DFT results

crystal, symmetry, method, result
La2Rh2Zn, C2/c, r2SCAN meta-GGA, orbital-resolved DOS at EF for La 5d (eV⁻¹ per La atom) 0.61; orbital-resolved DOS at EF for La 4f (eV⁻¹ per La atom) 0.064; orbital-resolved DOS at EF for Rh 4d (eV⁻¹ per Rh atom) 0.29; orbital-resolved DOS at EF for Zn 3d (eV⁻¹ per Zn atom) 0.008
ZnAuMgY, "F-43m, No. 216", r2SCAN meta-GGA, orbital-resolved DOS at EF for Y 4d (eV⁻¹ per Y atom) 1.11; orbital-resolved DOS at EF for Au 5d (eV⁻¹ per Au atom) 0.084; orbital-resolved DOS at EF for Zn 3d (eV⁻¹ per Zn atom) 0.011
BiIn, "P63/m, No. 176", r²SCAN+rVV10, orbital-resolved DOS at EF for In 5s (eV⁻¹ per In atom) 0.13; orbital-resolved DOS at EF for In 5p (eV⁻¹ per In atom) 0.34; orbital-resolved DOS at EF for Bi 6s (eV⁻¹ per Bi atom) 0.045; orbital-resolved DOS at EF for Bi 6p (eV⁻¹ per Bi atom) 0.51
Au2RhBa8Sb, "P2/m, No. 10", r2SCAN meta-GGA, orbital-resolved DOS at EF for Ba 5d (eV⁻¹ per Ba atom) 0.55; orbital-resolved DOS at EF for Rh 4d (eV⁻¹ per Rh atom) 0.089; orbital-resolved DOS at EF for Au 5d (eV⁻¹ per Au atom) 0.012; orbital-resolved DOS at EF for Sb 5s (eV⁻¹ per Sb atom) 0.029; orbital-resolved DOS at EF for Sb 5p (eV⁻¹ per Sb atom) 0.35
Al2EuGe, "Pnma, No. 62", r2SCAN meta-GGA, orbital-resolved DOS at EF for Eu 5d (eV⁻¹ per Eu atom) 0.15; orbital-resolved DOS at EF for Eu 4f (eV⁻¹ per Eu atom) 0.14; orbital-resolved DOS at EF for Al 3p (eV⁻¹ per Al atom) 0.050; orbital-resolved DOS at EF for Ge 4s (eV⁻¹ per Ge atom) 0.008; orbital-resolved DOS at EF for Ge 4p (eV⁻¹ per Ge atom) 0.066
In9Rh4Y11, "Cmmm, No. 65", r2SCAN meta-GGA, orbital-resolved DOS at EF for Y 4d (eV⁻¹ per Y atom) 0.65; orbital-resolved DOS at EF for Rh 4d (eV⁻¹ per Rh atom) 0.26; orbital-resolved DOS at EF for In 5s (eV⁻¹ per In atom) 0.022; orbital-resolved DOS at EF for In 5p (eV⁻¹ per In atom) 0.31
Sn2ZnAuBa, "I-4m2, No. 119", r2SCAN meta-GGA, orbital-resolved DOS at EF for Ba 5d (eV⁻¹ per Ba atom) 0.34; orbital-resolved DOS at EF for Au 5d (eV⁻¹ per Au atom) 0.10; orbital-resolved DOS at EF for Zn 3d (eV⁻¹ per Zn atom) 0.010; orbital-resolved DOS at EF for Sn 5s (eV⁻¹ per Sn atom) 0.035; orbital-resolved DOS at EF for Sn 5p (eV⁻¹ per Sn atom) 0.45
La6As2P3Te, "C2/m, No. 12", r²SCAN+rVV10, orbital-resolved DOS at EF for Te 5p (eV⁻¹ per Te atom) 0.044
Ga2ZnCuIr2Zr3, "Amm2, No. 38", r2SCAN meta-GGA, orbital-resolved DOS at EF for Zr 4d (eV⁻¹ per Zr atom) 0.60; orbital-resolved DOS at EF for Ir 5d (eV⁻¹ per Ir atom) 0.54; orbital-resolved DOS at EF for Cu 3d (eV⁻¹ per Cu atom) 0.086; orbital-resolved DOS at EF for Zn 3d (eV⁻¹ per Zn atom) 0.009; orbital-resolved DOS at EF for Ga 4s (eV⁻¹ per Ga atom) 0.041; orbital-resolved DOS at EF for Ga 4p (eV⁻¹ per Ga atom) 0.35
RhNb3C, "Cmcm, No. 63", r2SCAN meta-GGA, orbital-resolved DOS at EF for Nb 4d (eV⁻¹ per Nb atom) 0.89; orbital-resolved DOS at EF for Rh 4d (eV⁻¹ per Rh atom) 0.69; orbital-resolved DOS at EF for C 2p (eV⁻¹ per C atom) 0.081
YSc3Ni2, Pmc21, r2SCAN meta-GGA, orbital-resolved DOS at EF for Y 4d (eV⁻¹ per Y atom) 0.94; orbital-resolved DOS at EF for Sc 3d (eV⁻¹ per Sc atom) 0.92; orbital-resolved DOS at EF for Ni 3d (eV⁻¹ per Ni atom) 0.29
In2Mg3Ba2, "C2/m, No. 12", r2SCAN meta-GGA, orbital-resolved DOS at EF for Ba 5d (eV⁻¹ per Ba atom) 0.75; orbital-resolved DOS at EF for In 5s (eV⁻¹ per In atom) 0.049; orbital-resolved DOS at EF for In 5p (eV⁻¹ per In atom) 0.58